First-principles data

formula  space group  case  theory  remark  result
KCdBr<sub>3</sub> (potassium cadmium bromide)  C2/c  -  r2SCAN+rVV10  -  calculated density 4.17 g/cm3; formation energy ΔE<sub>cp</sub> relative to the most competing phases 64 meV per atom; E<sub>coh</sub> 2.72 eV atom⁻¹
NbRuB  Pmma  (001) surface  r2SCAN  -  surface formation energy 3.13 J m-2
KLiTiO<sub>3</sub> (potassium lithium titanium oxide)  Cmcm  -  r2SCAN  -  formation energy -2.76 eV atom⁻¹
Zr<sub>5</sub>Hg<sub>4</sub> intermetallic  P6<sub>3</sub>/mcm  -  r2SCAN  -  modulus of rigidity (G) 46 GPa; Young's modulus E 120 GPa
In2Te5(I)  Cc  interstitial F  the study of a defect (r2SCAN+rVV10, against HSE06's band edges)  -  defect formation energy (DFE) with E<sub>F</sub> at the center of the band gap, under defect-favoring growth conditions 0.59 eV; energy to form the interstitial from its elemental reservoir at a mid-gap Fermi level -2.83 eV
spinel Y<sub>2</sub>CdS<sub>4</sub>  -  -  r2SCAN  -  formation energy -1.95 eV atom⁻¹
Zn<sub>16</sub>NbW<sub>7</sub>O<sub>32</sub> (zinc niobium tungsten oxide)  C2  -  r2SCAN+U  -  formation energy -1.75 eV atom⁻¹
Fe<sub>4</sub>Al<sub>3</sub>Si (iron aluminum silicide)  C2/m  -  r2SCAN  -  largest site-resolved magnetic moment 1.90 Bohr magnetons; magnetisation μ<sub>0M</sub> 0.00 T; magnitude of the spin polarisation of the Fermi-level density of states 0.00 %; energy by which FM order is favored over the best competing order -31 meV per magnetic atom
Sc<sub>3</sub>CdC<sub>2</sub> (scandium cadmium carbide)  P6<sub>3</sub>/mmc  (0001)-oriented surface  r2SCAN  on the Sc side of (0001), next to Sc  E<sub>FS</sub>(H<sub>2</sub> dissociation, adjacent fragments, r²SCAN) -1.37 eV
B2 ScRh  -  neutral Rh vacancy defect  r2SCAN  -  vacancy-induced Δμ<sub>tot</sub> 0.00 Bohr magnetons
AuIn5Se8  P-42m  -  r2SCANh  -  magnetization M 0.00 μ_B/atom
GdRu<sub>4</sub>Sn<sub>4</sub>Sb<sub>2</sub> (gadolinium ruthenium tin antimonide)  I-42m  (213)-oriented surface  r2SCAN  -  surface formation energy 1.40 J m-2